- alpha-PbO2-type SnO$_2$, -2.4% uniaxial strain along [001]: r²SCAN median energy of the optical transitions 9.775 eV, energy relative to the unstrained cell 5.494 meV/atom, uniaxial stress, positive in tension -5.835 GPa
- rhombohedral SiNH$_6$F in R3m: r²SCAN-L median energy of the optical transitions 10.32 eV
- Aurivillius-phase BaBi$_2$Nb$_2$O$_9$: rev-vdW-DF2 median energy of the optical transitions 5.616 eV
- NiAs-type BaO in P6$_3$/mmc: GGA-PBEsol median energy of the optical transitions 7.326 eV
- monoclinic PbTiAs$_2$O$_8$ in C2/m: HSE06+BSE median energy of the optical transitions 6.482 eV
- alpha-CO: GAM median energy of the optical transitions 10.31 eV
- ilmenite-type CuVO$_3$ in R$\bar{3}$: EV93 median energy of the optical transitions 1.748 eV
- tetragonal ordered Zn$_{0.5}$Cd$_{0.5}$S$_{0.25}$Se$_{0.75}$ in P$\bar{4}$2$_1$m, on the lattice of Mg2Zn2SSe3: GGA-PBEsol median energy of the optical transitions 5.258 eV
- trigonal Cd$_5$MgSSe$_5$ in P3m1: r²SCAN median energy of the optical transitions 5.516 eV
- CaGa2Te4 in P-42m: HSE06+BSE median energy of the optical transitions 4.236 eV
- orthorhombic Cu$_2$ZnSiS$_4$ in Pmn2$_1$, +1.5% uniaxial strain along [001], other dimensions held: r²SCAN median energy of the optical transitions 6.117 eV, energy relative to the unstrained cell 2.046 meV/atom, uniaxial stress, positive in tension 2.559 GPa
- cubic HfSi$_3$C$_4$ in P$\bar{4}$3m, Imm2 order with 50% unlike pairs: evGW0@r²SCAN median energy of the optical transitions 6.123 eV
- rhombohedral double perovskite Ba$_2$BiTaO$_6$: GGA-PBEsol median energy of the optical transitions 6.328 eV
- rhombohedral BaAl$_2$HfO$_6$ in R$\bar{3}$: r²SCAN median energy of the optical transitions 11.23 eV
- trigonal Hf$_2$SnS$_5$Se in P3m1: r²SCAN+rVV10 median energy of the optical transitions 5.199 eV
- GaSe in Pnnm: TASK median energy of the optical transitions 4.888 eV
- trigonal YGeTaO$_6$ in P312, -2% biaxial strain in the (0001) plane: r²SCAN median energy of the optical transitions 9.719 eV, energy relative to the unstrained cell 11.63 meV/atom, mean in-plane stress, positive in tension -7.485 GPa
- orthorhombic Ga$_2$AlN$_2$P in Imm2, +1% biaxial strain in the (010) plane: r²SCAN median energy of the optical transitions 6.262 eV, energy relative to the unstrained cell 2.460 meV/atom, mean in-plane stress, positive in tension 2.906 GPa
- Rb3CoH6 in Fm-3m, -1.2% biaxial strain in the (111) plane: TASK median energy of the optical transitions 9.340 eV
- rhombohedral KTlC$_2$O$_6$ in R$\bar{3}$: mBEEF median energy of the optical transitions 8.130 eV
- cubic CaTiPb$_2$O$_6$ in F$\bar{4}$3m: mBJ median energy of the optical transitions 6.433 eV
- monoclinic BaZnGeS$_4$ in P2$_1$/m: r²SCAN median energy of the optical transitions 6.588 eV
- triclinic CaTi$_2$O$_5$ in P$\bar{1}$: r²SCAN median energy of the optical transitions 6.893 eV
- orthorhombic ordered Mg$_{0.5}$Zn$_{0.5}$GaAlO$_4$ in Imm2, -1% biaxial strain in the (001) plane: r²SCAN median energy of the optical transitions 12.03 eV, energy relative to the unstrained cell 1.734 meV/atom, mean in-plane stress, positive in tension -2.688 GPa
- In2GaAlN4 in Amm2, +1% uniaxial strain along [100], other dimensions held: HSE06+BSE median energy of the optical transitions 6.076 eV
- tetragonal Pb$_4$MgSeTe$_4$ in I4/mmm, on the lattice of Pb4CdSeTe4: r²SCAN median energy of the optical transitions 2.551 eV
- rhombohedral NaYSSe in R3m, +4.5% shear strain between [0001] and [1-100]: AM05 median energy of the optical transitions 5.559 eV, energy relative to the unstrained cell 3.602 meV/atom, shear stress 1.103 GPa
- tetragonal NaHSe in P4/nmm: rev-vdW-DF2 median energy of the optical transitions 6.224 eV
- tetragonal Ba$_3$Lu$_2$O$_6$ in I4/mmm: GGA-PBEsol median energy of the optical transitions 7.890 eV
- monoclinic Na$_2$HgSiSSe$_3$ in Cm, on the lattice of Ag2HgSiSSe3: r²SCAN median energy of the optical transitions 5.484 eV
- SnZnHf2O6 in R3, no. 146: r²SCAN+rVV10 median energy of the optical transitions 7.726 eV
- chalcopyrite CuInS2 in I-42d, +3% uniaxial strain along [100]: r²SCAN median energy of the optical transitions 4.210 eV